KCrF3 in P4/mmm | r2SCAN+U | C11: 147 GPa | C12: 63.4 GPa | C13: 39.2 GPa | C33: 85.3 GPa | C44: 18.3 GPa | C66: 30.3 GPa
SrRhPb in C2/m | r2SCAN | Bader volume averaged over Sr sites: 20.7 Å³ | Bader volume averaged over Rh sites: 25.7 Å³ | Bader volume averaged over Pb sites: 34.4 Å³
Zr3Ni8Zn in R3m | r2SCAN | Im ε_inter at ħω = 0.5 eV: 103 | Im ε_inter at ħω = 0.75 eV: 61 | Im ε_inter at ħω = 1 eV: 51 | Im ε_inter at ħω = 1.25 eV: 51 | Im ε_inter at ħω = 1.5 eV: 44 | Im ε_inter at ħω = 2 eV: 23
NaSn2SbCl8 in P2/m | r2SCAN+rVV10 | shortest Sb–Cl bond length: 2.63 angstrom | shortest Sn–Cl bond length: 2.71 angstrom | shortest Na–Cl bond length: 2.77 angstrom
HfPt2Zn in Pmmn | r2SCAN | Im ε_inter at ħω = 0.5 eV: 24 | Im ε_inter at ħω = 0.75 eV: 22 | Im ε_inter at ħω = 1 eV: 27 | Im ε_inter at ħω = 1.25 eV: 29 | Im ε_inter at ħω = 1.5 eV: 24 | Im ε_inter at ħω = 2 eV: 19
Mg2Sc3TiS8 in R-3m | r2SCAN | modulus of rigidity (G): 28.5 GPa | E-modulus: 76.1 GPa | negative ratio of transverse to axial strain: 0.34 | ρ_calc: 2.73 g/cm3 | hydrostatic bulk modulus: 77.2 GPa | A^U: 0.79
BaMgPdAg in R3m | r2SCAN | Im ε_inter at ħω = 3 eV: 6.4 | Im ε_inter at ħω = 5 eV: 2.6
YScPdGa in Amm2 | r2SCAN | volume per atom: 21 Å³/atom